First-principles data

formula & space group & system & theory & electron affinity χ [eV] \\
\hline
trigonal Pb3SSeTe & #156 & (11-20)-oriented surface, 4.3 Å film & GGA-PBEsol & 3.24 \\
CdSnSeTe(11-20) surface & R3m & 6.4 Å thick film & GGA-PBEsol & 3.59 \\
AgCu$_3$O$_2$ (silver copper oxide) & R-3m & (0001) surface plane, 12.3 Å thick film & PBEsol+U+D3 & 4.60 \\
InS (indium sulfide) & - & isolated sheet & GGA-PBEsol & 4.48 \\
ilmenite-type MgSnO$_3$(11-20) surface & - & 7.9 Å thick film & PBE+D3 & 5.41 \\
LaSO(110) surface & Cmce & 5.4 Å thick film & r²SCAN & 1.69 \\
orthorhombic NaO$_4$Cl(001) surface & Cmcm & 7.1 Å thick film & GGA-PBEsol & 2.06 \\
GaAlSe$_3$ (gallium aluminum selenide) & Cc & (010) surface plane, 10.3 Å thick film & GGA-PBE & 4.24 \\